{"compound": "GaP", "system": "Ga-site Ru", "method": "G0W0 from r²SCAN + r²SCAN relaxation energies", "remark": "less sure for a partly filled d or f shell; a charge may not be stable; not converged with the cell's size; not checked against measurements", "ε(-/2-) − E_v [eV]": 2.22}
{"compound": "the gas-phase dissociative electron attachment e⁻ + SiCl2(NCMe) → SiCl(NCMe)⁻ + Cl", "system": "NCMe: acetonitrile", "method": "ωB97M-V//ωB97X-D3(BJ)", "remark": "not checked against measurements", "thermodynamic threshold (T = 0 K) [eV]": 2.69}